DFT results

Within r2SCAN+rVV10, Rb2PbU3S8 in R3m is found to have a volume of 32.3 Å³/atom.
Within r²SCAN, rhombohedral Y$_3$TiFe$_8$ in R3m is found to have an electrons per atom (filled shells, Y 4d) of 2.4, a band centre from the Fermi level (filled shells, Y 4d) of -1.83 eV, an electrons per atom (filled shells, Ti 3d) of 2.8, a band centre from the Fermi level (filled shells, Ti 3d) of -1.34 eV, an electrons per atom (filled shells, Fe 3d) of 6.8 and a band centre from the Fermi level (filled shells, Fe 3d) of -2.09 eV.
Within r²SCAN, monoclinic Y$_2$NbC$_2$ in C2/c is found to have a reflectance (450 nm) of 35 %, a reflectance (550 nm) of 32 %, a reflectance (633 nm) of 34 % and a reflectance (650 nm) of 36 %.
Within r²SCAN, Li2AgUSe4 in P2/m is found to have a mean Bader basin volume (Li) of 4.0 Å³, a mean Bader basin volume (Ag) of 18.9 Å³, a mean Bader basin volume (U) of 19.9 Å³ and a mean Bader basin volume (Se) of 32.5 Å³.